{"compound": "Cu-Sn compound Cu3Sn", "space_group": "P63/mmc, #194", "system": "substitutional Sb on the Sn site, 1-in-6 replacement", "method": "PET-OMat-S (machine-learned potential)", "substitution energy [eV]": 0.26}
{"compound": "K2CaC2O6", "space_group": "R-3m", "system": "Sr substituting for K, 1 in 8", "method": "PET-OMat-S+D3(BJ) (machine-learned potential)", "substitution energy [eV]": -1.21}
{"compound": "Zr2S3Se", "space_group": "P3m1", "system": "As substituting for S (site 2 of 3), 1 in 12", "method": "DFT-LDA", "substitution energy [eV]": 2.23}
{"compound": "Au3TaS2Te2", "space_group": "Cmm2", "system": "Nb substituting for Ta, under -0.8% of biaxial strain in the (010) plane (on the ordered crystal's own axes), 1 in 4", "method": "PET-MAD-S 1.6 (machine-learned potential)", "substitution energy [eV]": -0.16}
{"compound": "A15 trichromium silicide", "system": "substitutional Ga on the Si site, 1-in-8 replacement", "method": "LAK", "remark": "doubtful: it includes the strain energy of another functional's geometry", "substitution energy [eV]": 1.20}
{"compound": "ordered Si0.5Ge0.5", "space_group": "R-3m, #166", "system": "substitutional Sb on the Ge site, 1-in-14 replacement", "method": "r²SCAN", "remark": "doubtful", "substitution energy [eV]": 1.08}
{"compound": "CaF2-type cobalt disilicide", "system": "substitutional Au on the Co site, 1-in-8 replacement", "method": "rSCAN", "remark": "doubtful: it includes the strain energy of another functional's geometry", "substitution energy [eV]": 1.97}
{"compound": "Pt3SnS2Se6", "space_group": "P3m1, #156", "system": "substitutional P on the Se site (site 6 of 6), 1-in-24 replacement", "method": "r²SCAN", "remark": "doubtful: it includes the strain energy of another functional's geometry", "substitution energy [eV]": 0.62}
{"compound": "HfSnO4", "space_group": "Cmmm", "system": "N substituting for O (next to 1 Hf and 2 Sn), 1 in 16", "method": "GGA-PBEsol", "substitution energy [eV]": 4.83}
{"compound": "In5AlN6 (indium aluminum nitride)", "space_group": "P3m1, #156", "system": "substitutional As on the N site (site 4 of 6), 1-in-24 replacement", "method": "MACE-MPA-0 (machine-learned potential)", "substitution energy [eV]": 1.22}
{"compound": "AlOCl", "space_group": "Pmmn", "system": "N substituting for O, 1 in 8", "method": "rev-vdW-DF2", "substitution energy [eV]": 5.55}
{"compound": "Hf2TiVO8 (hafnium titanium vanadium oxide)", "space_group": "Pm, #6", "system": "substitutional P on the O site (site 3 of 8), 1-in-16 replacement", "method": "GGA-PBEsol", "remark": "doubtful", "substitution energy [eV]": 4.98}